Calculated properties

[Mg(C2H5O7P2)(H2O)4]- (solvent: water), octahedral, singlet, ligand bound by 2 phosphoryl O, protonated at alcohol O and phosphoryl O; ligand, in any protonation state: 1-hydroxyethane-1,1-diphosphonate; B3LYP-D4/C-PCM with 12 explicit outer waters; mean coordination bond length ⟨Mg–O(phosphoryl)⟩: 2.065 Å; average Mg–OH₂ bond length: 2.115 Å; number of hydrogen bonds accepted from the solute by outer-shell water molecules: 6; number of H-bonds accepted from outer-shell waters: 10